MgCuAs in P63mc, (10-10) surface, 7.1 Å film by PET-OMat-S (machine-learned potential) -> surface energy 0.95 J/m²
monoclinic Zr4ZnIn in C2/m, (110) facet, film 14.5 angstroms in thickness by vdW-DF-C09 (remark: doubtful: it includes the strain energy of another functional's geometry) -> surface energy 1.91 J/m²
hexagonal MgYAl in P6_3/mmc, (10-10) facet, film 13.1 angstroms in thickness by r2SCAN+SOC (remark: doubtful: it includes the strain energy of another functional's geometry) -> surface energy 1.49 J/m²
BaTiH4 in R-3m, (11-20) surface, 6.9 Å film by PET-OMat-S (machine-learned potential) -> surface energy -0.13 J/m²
tetragonal PtPd4Cu4 in I4/mmm, (110) facet, film 11.4 angstroms in thickness by HSE06 (remark: doubtful: it includes the strain energy of another functional's geometry) -> surface energy 1.43 J/m²
tetragonal Sc3Co2Pd in P4/mmm, (110) facet, film 4.4 angstroms in thickness by LDA (remark: doubtful: it includes the strain energy of another functional's geometry) -> surface energy 1.76 J/m²
4H-Ag in P63/mmc, (11-20) surface, 8.6 Å film by SCAN+rVV10 (remark: doubtful: it includes the strain energy of another functional's geometry) -> surface energy 1.25 J/m² [measured: Ag (Fm-3m): mean surface energy = 1.12 J/m² (at the melting point)]
stannite Cu2CdSiTe4 in I-42m, (100) facet, film 12.2 angstroms in thickness by LDA (remark: doubtful: it includes the strain energy of another functional's geometry) -> surface energy 0.76 J/m²
tetragonal Ni4Cu3Al in I4/mmm, (100) facet, film 3.6 angstroms in thickness by EAM (force field) -> surface energy 1.63 J/m²
monoclinic Ca2ZnNAs in P2_1/m, (010) facet, film 3.8 angstroms in thickness by WC (remark: doubtful: it includes the strain energy of another functional's geometry) -> surface energy 1.01 J/m²
hexagonal CsBr in P6_3/mmc, (11-20) facet, film 12.4 angstroms in thickness by WC (remark: doubtful: it includes the strain energy of another functional's geometry) -> surface energy 0.17 J/m²
tetragonal RbSrCl2Br in P4/mbm, (101) facet, film 9.4 angstroms in thickness by HSE06 -> surface energy 0.23 J/m²
tetragonal Pt5Zn in P4/mmm, (110) facet, film 9.7 angstroms in thickness by optB88-vdW (remark: doubtful: it includes the strain energy of another functional's geometry) -> surface energy 1.98 J/m²
orthorhombic Hf4RhPd in Cmmm, (100) facet, film 9.2 angstroms in thickness by LDA (remark: doubtful: it includes the strain energy of another functional's geometry) -> surface energy 2.24 J/m²
hexagonal HfCu2 in P6/mmm, (10-11) facet, film 11.2 angstroms in thickness by r2SCAN+SOC (remark: doubtful: it includes the strain energy of another functional's geometry) -> surface energy 1.81 J/m²
monoclinic La3In2Ga2 in C2/m, (010) facet, film 10.4 angstroms in thickness by optB88-vdW (remark: doubtful: it includes the strain energy of another functional's geometry) -> surface energy 1.03 J/m²
D03 Ta3W in Fm-3m, (110) facet, film 6.9 angstroms in thickness by PET-OMat-S (machine-learned potential) -> surface energy 2.47 J/m²
Ga3AlP3Sb in R3m, (11-20) surface, 6.0 Å film by r2SCAN -> surface energy 0.77 J/m²
monoclinic ordered Cd0.2Hg0.4Zn0.4Te in C2, (100) facet, film 15.0 angstroms in thickness by HSE06 -> surface energy 0.40 J/m²
HfTiNi2 in P21/m, (100) surface, 4.7 Å film by SevenNet-l3i5 (machine-learned potential) -> surface energy 1.36 J/m²
monoclinic ordered Bi2Se0.5Te2.5 in C2/m, (010) facet, film 8.7 angstroms in thickness by mBEEF (remark: doubtful: it includes the strain energy of another functional's geometry) -> surface energy 0.20 J/m²
rhombohedral Sc4PdNi2Zn in R-3m, (10-10) facet, film 6.5 angstroms in thickness by r2SCAN+rVV10 (remark: doubtful: it includes the strain energy of another functional's geometry) -> surface energy 1.74 J/m²
Ca5LaN4 in C2/m, (010) surface, 5.4 Å film by WC (remark: doubtful: it includes the strain energy of another functional's geometry) -> surface energy 1.31 J/m²
tetragonal LaPd7As2 in I4/mmm, (100) facet, film 4.1 angstroms in thickness by MACE-MPA-0 (machine-learned potential) -> surface energy 0.98 J/m²